Simulation summary

GaN (wurtzite), Zn content 16.7% and Ti content 16.7% of cation sites, (0001)-oriented film at +2% biaxial strain, single Ga32Zn8Ti8N48 special quasirandom structure, monodomain / DFT-r2SCAN (remark: the same calculation in r2SCAN+rVV10 missed its lab check) / d33,f (clamped film, out-of-plane): 4.74 pm/V
InGaZnO4 in a low-density amorphous state at 5.53 g/cm³, 11 non-hydroxyl O atoms (those within 4 Å of the defect) at interstitial H (charge +1; as a hydroxyl; nearest metals Zn at 2.4 Å, In at 2.6 Å, In at 2.7 Å, Ga at 2.9 Å and In at 3.4 Å) / DFT-r2SCAN (remark: not checked against measurements; a learned potential made the glass; includes a lasting rearrangement of the glass; without the cell's charged background, about 0.2 eV higher per unit of positive charge) / mean O 1s ΔBE (initial state, same atoms, defective minus defect-free): -0.02 eV
clean C54-TiSi2(001) surface, MoOF4 adsorbed, 1.57 nm² of surface per supercell / r2SCAN+rVV10 (remark: a lower, reacted state exists; the slab has a lower form) / change in surface dipole moment per simulation cell upon adsorption (positive when its positive end faces outward): -0.38 e Å / Φ(with adsorbate) − Φ(without adsorbate): 0.41 eV / ZPVE contribution to the adsorption energy: -0.01 eV / entropy change upon adsorption within the harmonic approximation, T = 250 °C, p = 1 bar: -165 J/(mol K)
wurtzite ZnO in P63mc, N on O's site next to a vacancy of O, charge 0, spin 1/2, about Cs symmetry, nucleus: O with 4 Zn at 1.94 to 1.99 Å, 1.94 Å from the atom with the most spin, mean of 2 alike, the lower in isotropic coupling's size of 2 such / DFT-HSE06 (remark: this charge is never the stable one) / ¹⁷O A-tensor eigenvalue of smallest magnitude: -11.7 MHz / intermediate-magnitude principal value of the ¹⁷O hyperfine tensor: -11.8 MHz / largest-magnitude principal value of the ¹⁷O hyperfine tensor: -21.7 MHz / core spin-polarisation contribution to A_iso(¹⁷O): 2.48 MHz